Simulation summary

PET-OMAD-S (machine-learned potential) predicts that Sc3InGaN5 (R3m) has a bulk elastic modulus of 196 GPa.
MACE-MPA-0 (machine-learned potential) predicts that GaSbTeO₆ (P312) has an elastic tensor component C44 of 15.12 GPa, a Poisson's ratio (Hill) of 0.316, a longitudinal wave velocity of the polycrystalline aggregate of 4.542 km/s, a transverse sound velocity v_t of the polycrystalline aggregate of 2.354 km/s and a θ_D from the mean sound velocity of 315.3 K.
M06-SX predicts that Al₂GaP₂As (P3m1) (ε_biax = +2.25% in the (0001) plane, all other strains zero) has a computed energy gap of 2.16 eV.
GAM predicts that Ca2RhAgGa (Imm2) (on the lattice of Ca2RhCuGa) has a DOS within ~0.2 eV of E_F of 0.550 states/eV per atom.
hybrid DFT (HSE06) predicts that BaLi₄P₂ (R3̄m) has a computed direct band gap of 2.093 eV.
DFT (r2SCAN) gives γ-tungsten trioxide a computed energy gap of 1.80 eV. As measured, it has a band gap of 2.75 eV (crystalline).
PET-OMAD-S (machine-learned potential) predicts that AgZnZr (I4mm) has an elastic tensor component C44 of 71.00 GPa and a Poisson's ratio (Hill) of 0.351.
DFT (PBEsol) predicts that In₂PSb (R3m) has an elastic tensor component C44 of 21.14 GPa, a Poisson's ratio (Hill) of 0.303, an estimated Vickers hardness (empirical correlation) of 3.521 GPa, a longitudinal wave velocity of the polycrystalline aggregate of 3.939 km/s, a transverse sound velocity v_t of the polycrystalline aggregate of 2.093 km/s and a θ_D from the mean sound velocity of 224.5 K.